Computed values

B2GP-PLYP-D3(BJ)//ωB97X-D3(BJ) gives the gas-phase dissociative electron attachment e⁻ + Co(OAc)3 → Co(OAc)2 + OAc⁻ (remark: not checked against measurements) a thermochemical threshold energy at 0 K of -1.32 eV. r2SCAN-D4//ωB97X-D3(BJ) gives the gas-phase dissociative electron attachment e⁻ + Ti(OtBu)4 → Ti(OtBu)3 + OtBu⁻ (remark: not checked against measurements) a thermochemical threshold energy at 0 K of 2.56 eV. CCSD(T)//ωB97X-D3(BJ) gives the gas-phase dissociative ionization e⁻ + RuCpEt → RuCp⁺ + C2H5 + 2 e⁻ (remark: not checked against measurements; some of this molecule's thresholds have a large triples correction) a thermochemical threshold energy at 0 K of 8.95 eV. ωB97M-V//ωB97X-D3(BJ) gives the gas-phase dissociative ionization e⁻ + CrCp(OH) → CrCp⁺ + OH + 2 e⁻ (remark: not checked against measurements) a thermochemical threshold energy at 0 K of 10.70 eV. B2GP-PLYP-D3(BJ)//ωB97X-D3(BJ) gives the gas-phase dissociative ionization e⁻ + Nb(O)H(OiPr)2 → NbH(OiPr)2⁺ + O + 2 e⁻ (remark: not checked against measurements) a thermochemical threshold energy at 0 K of 14.05 eV. B2GP-PLYP-D3(BJ)//ωB97X-D3(BJ) gives the gas-phase dissociative ionization e⁻ + YEt2(NH2) → YEt2 + NH2⁺ + 2 e⁻ (remark: not checked against measurements) a thermochemical threshold energy at 0 K of 15.37 eV. r2SCAN-D4//ωB97X-D3(BJ) predicts that the gas-phase dissociative ionization e⁻ + GaMe2(SMe) → GaMe2 + SMe⁺ (rearranged) + 2 e⁻ (remark: not checked against measurements) has a thermochemical threshold energy at 0 K of 11.47 eV. r2SCAN-D4//ωB97X-D3(BJ) gives the gas-phase DEA channel yielding ScCl$_2$⁻ and the 2-propyl radical from Sc(iPr)Cl$_2$ (remark: not checked against measurements) a thermochemical threshold energy at 0 K of 1.18 eV.